Calculations on Li<sub>2</sub>Ba<sub>2</sub>AsP (Pmmn) with hybrid DFT (HSE06) yield a calculated minimum vertical gap between the valence and conduction bands of 1.61 eV, a calculated fundamental gap including spin–orbit effects of 1.54 eV, a density of 4.16 g/cm3 and an E<sub>compound</sub> − E<sub>competing</sub> phases of 2 meV/atom. With hybrid DFT (HSE06), we obtain for Li3V4O12 (P-1) a calculated minimum vertical gap between the valence and conduction bands of 2.37 eV. With hybrid DFT (HSE06), we obtain for La<sub>3</sub>BiO<sub>6</sub> (R-3) a calculated minimum vertical gap between the valence and conduction bands of 3.97 eV. With hybrid DFT (HSE06), we obtain for LiSi6N4 (Cc) a calculated minimum vertical gap between the valence and conduction bands of 2.41 eV.